Computed values

Within HISS, a N-for-O substitution (NO) (site 2 of 7) in barium cadmium pyrophosphate (P1̄) (substitution level 1/28) is found to have a calculated largest eigenvalue gap in the neighborhood of the Fermi level of 3.677 eV, a calculated HOMO-LUMO energy gap ΔEHL of 3.677 eV, a M_tot per cell of 1 Bohr magnetons and a highest spin moment of any atom of 0.591 Bohr magnetons.

Within r2SCAN+rVV10, a neutral Pt-on-Co antisite defect (PtCo) in CoPt₆Sn (P4/mmm) (32 atoms/cell) (remark: doubtful) is found to have a M_tot per cell of 2.04 Bohr magnetons.

A Sc-for-Lu substitution (ScLu) in LuPdSn (P31m) (substitution level 1/9) was studied in r2SCAN, where its lattice parameter a equals 7.478 Å, its c lattice constant equals 3.837 Å, its mean distance between the dopant and its 11 nearest neighbours equals 3.083 Å and its relative change in mean atomic volume equals -0.802 %.

nickel disilicide (Fm3̄m) was studied in SCAN, where its N(E) within ~0.4 eV of EF equals 0.278 states/eV per atom.

Sn4PtS8Se2 (Cm) was studied in HISS, where its calculated energy band gap equals 2.2 eV.

A F-for-O substitution (FO) (next to 1 Cu and 2 W) in CuGaW₂O₈ (C2/c) (substitution level 1/32) was studied in r2SCAN, where its calculated largest eigenvalue gap in the neighborhood of the Fermi level equals 0.609 eV and its calculated HOMO-LUMO energy gap ΔEHL equals 0.212 eV.

Ag₄Pt₅ (I4/mmm) was studied in mBEEF, where its heat of formation equals 0.1 eV atom⁻¹.

PbAl₂TiO₆ (C2/c) was studied in r2SCAN+rVV10, where its CBM effective mass equals 1.88 m_0.

The (110) surface of MnFe2CoNi2 (P4/mmm) (3.4 Å film) was studied in LDA, where its net magnetization equals 2.0 μB per atom.

The (010) surface of Sb4SeTe5 (Imm2) (12.3 Å film) was studied in PBEsol (remark: doubtful: the cells may differ in a second way, such as a distortion that only some of them made, so their differences needn't come from the stated change), where its surface energy γ equals 0.1 J/m2.

A neutral Ni interstitial in Cu2NiSiO5 (C2/m) (36-atom cell) was studied in r2SCAN, where its maximum change in position of a host atom equals 2.656 Å.

Within HSE12, a (010)-oriented CrIr₅ surface (Cmmm) (11.4 Å thick film) (remark: doubtful) is found to have a WF of 5.5 eV.

A neutral Mg vacancy (site 1 of 4) in Mg2CdZnO4 (Pm) (32-atom cell) was studied in HSE06 (remark: doubtful), where its calculated largest eigenvalue gap in the neighborhood of the Fermi level equals 1.111 eV.

Within vdW-DF-cx, RhPt₂Zn (R3̄m) (remark: doubtful: it includes the strain energy of another functional's geometry) is found to have a heat of formation of -0.2 eV atom⁻¹.

A neutral Al-on-Ti antisite defect (AlTi) (site 2 of 3) in Ti₅TaAl₂C₄ (P3̄m1) (48 atoms/cell) was studied in r2SCAN, where its N(E) within ~0.4 eV of EF equals 0.333 states/eV per atom.

Within HLE17, MgScIr2Ga2 (P-3m1) is found to have a N(E) within ~0.2 eV of EF of 0.308 states/eV per atom.

An Ir-for-In substitution (IrIn) in CuAu-type copper indium sulfide (substitution level 1/8) was studied in optB88-vdW (remark: doubtful: it includes the strain energy of another functional's geometry), where its substitution energy E_sub equals 2.7 eV.

A Nb-for-Ta substitution (NbTa) in copper(II) tantalate (Imm2) (substitution level 1/8) was studied in WC (remark: doubtful: it includes the strain energy of another functional's geometry), where its substitution energy E_sub equals 1.1 eV.

CsRbRuCl₄Br₂ (I4̄m2) was studied in AM05, where its heat of formation equals -1.3 eV atom⁻¹.

γ-titanium aluminide was studied in HSE12+SOC, where its N(E) within ~0.4 eV of EF equals 0.513 states/eV per atom.

Within PBEsol, RhPt₃Pd₃ (R3̄) is found to have a lowest optical phonon frequency at Γ (imaginary shown as negative) of 101.1 cm-1.

Within r2SCAN, a Sb-for-Ti substitution (SbTi) in TiSnS₂Se₂ (Imm2) (substitution level 1/6) is found to have a lattice parameter a of 7.214 Å, a length of lattice vector b of 7.538 Å, a c lattice constant of 10.63 Å, a mean distance between the dopant and its 6 nearest neighbours of 2.616 Å and a relative change in mean atomic volume of 1.574 %.

Within LDA, O substituting for N (site 4 of 4) in Ta7NbN4 (P3m1) (1 in 16) is found to have a N(E) within ~0.4 eV of EF of 0.435 states/eV per atom.

Within PBEsol, a two-dimensional crystal of zinc tetracyanoborate is found to have an IP of 9.8 eV.